DFT results

When a Ga atom (with a share of the trapped electrons; neighbours O at 1.88, 1.91 and 2.15 Å; nearest metal Zn at 2.43 Å; 2.56 Å from the defect) at interstitial H (charge -1; as a hydroxyl; nearest metals In at 2.5 Å, Ga at 2.6 Å, Ga at 2.7 Å, In at 2.8 Å and Ga at 2.9 Å) in amorphous InGaZnO4 is calculated with DFT (r2SCAN) (remark: such values missed their lab check; a learned potential made the glass; metals trap two of the electrons, and in HSE06 such forms are almost never as stable as charge +1; the sign means little, as η is near 1), the ⁷¹Ga NMR quadrupolar coupling parameter C_Q is 35.2 MHz and the asymmetry η_Q of the quadrupole coupling tensor is 0.99.